{"formula": "MnCuAl2", "sg": "I4/mmm, no. 139", "xc": "DFT (r2SCAN)", "mean atomic volume [Å³/atom]": 13.4}
{"formula": "AgCd2GaSe4", "sg": "I-42m", "xc": "r²SCAN+rVV10", "mean atomic volume [Å³/atom]": 26.4}
{"formula": "InSiS3", "sg": "P-31m", "xc": "DFT (r2SCAN)", "mean atomic volume [Å³/atom]": 23.0}
{"formula": "Zr2V2C3", "sg": "R-3m", "xc": "DFT (r2SCAN)", "mean atomic volume [Å³/atom]": 12.3}